Al on Zr's site in Pb2ZrTiO6 (R3m) was studied in r2SCAN, where its nearest-neighbour Al–O distance, charge state +1 equals 1.80 Å, its Δr(Al) from the lattice site, q = +1 equals 0.40 Å, its nearest-neighbour Al–O distance, charge state -1 equals 1.87 Å and its Δr(Al) from the lattice site, q = -1 equals 0.16 Å.